DFT results

LAK on r2SCAN geometries predicts that an O atom (neighbours Ga at 1.83 Å (which has 4 O), Ga at 1.84 Å (4 O), In at 2.25 Å (6 O); 2.84 Å from the defect) at interstitial H (charge -1; as H on metal; nearest metals In at 1.7 Å, Zn at 2.5 Å, Ga at 2.7 Å, Ga at 2.7 Å and Ga at 3.6 Å) in amorphous phase of InGaZnO4 (3 K/ps quench) (remark: such values missed their lab check; a learned potential made the glass; usually not the lowest form at this charge; includes a lasting rearrangement of the glass) has a ¹⁷O C_Q of 4.74 MHz and an asymmetry parameter η of the electric field gradient tensor of 0.47.